DFT results

Formula	Space group	Functional	Remark	Result
Hf2Sn	Cmmm, orthorhombic	optB88-vdW	-	theoretical band-gap energy 0.00 eV
Zr2W3N5	P-6m2, hexagonal	DFT (r2SCAN)	-	DOS near EF (about ±0.2 eV) 0.253 states/eV per atom
Ba2IrPtO6	Fm-3m, cubic	TM	not the ground state; doubtful: it includes the strain energy of another functional's geometry	formation enthalpy -1.54 eV per atom
Sr6PtAg	Amm2, orthorhombic	DFT (r2SCAN)	-	minimum optical phonon frequency ω_min at the Γ point (imaginary modes negative) 29.08 cm⁻¹